Computed values

At the r2SCAN+rVV10 shifted to the HSE06 gap level, C11H7ClFN3O (space group Cc) shows a refractive index along the b axis at 589 nm of 1.69, a refractive index at 589 nm in a direction 43° from the a axis of 1.92 and a refractive index at 589 nm at 32° to the c axis of 2.10.
According to r²SCAN, Li3Zn2 intermetallic (space group R-3m) has an atomic volume of 15 Å³/atom.
According to r²SCAN, Na3Al(PO4)2 (space group C2/m) has a G-modulus of 52.3 GPa, a Young's modulus E of 133 GPa, a Poisson's ratio of 0.27, a ρ of 3.15 g cm⁻³, a hydrostatic bulk modulus of 93.1 GPa and a universal elastic anisotropy index of 1.6.
At the r²SCAN level, Sc3ZrTi (space group Amm2) shows a scandium 3d density of states at the Fermi energy per eV per scandium atom of 0.71, a zirconium 4d density of states at the Fermi energy per eV per zirconium atom of 0.73 and a titanium 3d density of states at the Fermi energy per eV per titanium atom of 0.75.
According to r²SCAN, the ruthenium zinc boride Ru5Zn2B4 (space group Pbam) has a principal component of the electric field gradient at the zinc site of 3.76 ×10²¹ V/m², a Zn-site field-gradient asymmetry parameter of 0.97, a magnitude of e²qQ/h at the Zn site of 11.1 MHz and a highest zero-field quadrupole resonance frequency of the Zn nuclei of 2.95 MHz.
At the r2SCAN+U level, the barium neptunium oxide Ba2Np2O7 (space group Imma) shows a number of electrons in occupied 2p states per O atom of 4.8 and an oxygen 2p band centre (filled states only, valence band top at zero) of -3.23 eV.
According to r2SCAN+U, the calcium uranium oxide CaU2O6 (space group Immm) has an E_above_hull of 1 meV/atom and a ρ of 8.77 g cm⁻³.
According to r²SCAN, CsV3O6(TeO3)2 (space group P6_3) has a number of electrons in occupied 5p states per Cs atom of 6.0, a cesium 5p band centre (filled states only, valence band top at zero) of -5.88 eV, a number of electrons in occupied 3d states per V atom of 2.9, a vanadium 3d band centre (filled states only, valence band top at zero) of -3.17 eV, a number of electrons in occupied 5s states per Te atom of 1.3 and a tellurium 5s band centre (filled states only, valence band top at zero) of -7.85 eV.
According to r²SCAN, the barium rhodium oxide Ba2RhO4 (space group I4/mmm) has a current spin polarization of -51 %.
At the r²SCAN level, Y3Pd5 intermetallic (space group P-62m) shows a principal component of the electric field gradient at the yttrium site of -5.14 ×10²¹ V/m² and an Y-site field-gradient asymmetry parameter of 0.51.
According to r²SCAN, Sr2Ni2Rh (space group Immm) has an elastic constant C44 of 24.7 GPa, an elastic constant C55 of 18.5 GPa and an elastic constant C66 of 42.4 GPa.
According to r²SCAN, LaMg6Ag6 intermetallic (space group Immm) has a ⟨V_Bader⟩(La) of 26.2 Å3, a ⟨V_Bader⟩(Mg) of 9.8 Å3 and a ⟨V_Bader⟩(Ag) of 30.0 Å3.
According to r2SCAN+U, TlFe(SeO4)2 (space group R-3) has an E_above_hull of 0.0 meV/atom, a ρ of 4.98 g cm⁻³ and a formation enthalpy with spin-orbit coupling of -1.026 eV/atom.
At the HSE level, PtF5 (platinum pentafluoride) (space group C2/c) shows a largest magnitude of the magnetisation integrated over one Pt-centred atomic sphere of 0.39 Bohr magnetons and a largest magnitude of the magnetisation integrated over one F-centred atomic sphere of 0.12 Bohr magnetons.
At the r2SCAN+rVV10 level, C12H12Cl3N2Sb (space group P-1) shows an elastic constant C11 of 49.0 GPa, an elastic constant C12 of 31.8 GPa, an elastic constant C13 of 5.1 GPa, an elastic constant C22 of 35.2 GPa, an elastic constant C23 of 8.8 GPa and an elastic constant C33 of 14.4 GPa.
At the r²SCAN level, the copper gallium aluminum sulfide Cu2GaAlS4 (space group I-4) shows an E_above_hull of 1 meV/atom, a cohesive energy of 4.09 eV/atom and a ρ of 3.96 g cm⁻³.